DFT (r2SCAN) run on ZnAu2O4 (C2/m), temperature: 300 finished: lattice thermal conductivity along the c axis at 300 K (BTE, r2SCAN) = 11.26 W m⁻¹ K⁻¹
DFT (r2SCAN) run on CdAsP (I212121), temperature: 300 finished: lattice thermal conductivity along the c axis at 300 K (BTE, r2SCAN) = 5.59 W m⁻¹ K⁻¹
DFT (r2SCAN) run on Rh2WO6 (P-31m, #162), temperature: 300 finished: lattice thermal conductivity along the c axis at 300 K (BTE, r2SCAN) = 27.86 W m⁻¹ K⁻¹
DFT (r2SCAN) run on calcite-type AlBO3 (R-3c), temperature: 300 finished: lattice thermal conductivity along the c axis at 300 K (BTE, r2SCAN) = 42.58 W m⁻¹ K⁻¹
r²SCAN+rVV10 run on Tl2PdAs4Se8 (P-1, #2), temperature: 300 finished: lattice thermal conductivity along the c axis at 300 K (BTE, r2SCAN) = 0.24 W m⁻¹ K⁻¹
r²SCAN+rVV10 run on ZrMo2O8 (C2/c), temperature: 300 finished: lattice thermal conductivity along the c axis at 300 K (BTE, r2SCAN) = 8.92 W m⁻¹ K⁻¹
DFT (r2SCAN) run on Li3Nd2BiTe2O12 (I41/acd, #142), temperature: 300 finished: lattice thermal conductivity along the c axis at 300 K (BTE, r2SCAN) = 2.63 W m⁻¹ K⁻¹
DFT (r2SCAN) run on ZnSi7P2 (P-4m2), temperature: 300, grain: 20 finished: lattice thermal conductivity along the c axis at 300 K (BTE, r2SCAN) = 19.97 W m⁻¹ K⁻¹
r²SCAN+rVV10 run on HgCd3Se4 (I-42m, #121), temperature: 300 finished: lattice thermal conductivity along the c axis at 300 K (BTE, r2SCAN) = 1.10 W m⁻¹ K⁻¹
DFT (r2SCAN) run on GaAl4As5 (R3m, #160), temperature: 300 finished: lattice thermal conductivity along the c axis at 300 K (BTE, r2SCAN) = 33.16 W m⁻¹ K⁻¹
r²SCAN+rVV10 run on AlSiS3 (R-3, #148), temperature: 300 finished: lattice thermal conductivity along the c axis at 300 K (BTE, r2SCAN) = 2.69 W m⁻¹ K⁻¹
DFT (r2SCAN) run on ZnSb2 (Pna21, #33), temperature: 300 finished: lattice thermal conductivity along the c axis at 300 K (BTE, r2SCAN) = 7.70 W m⁻¹ K⁻¹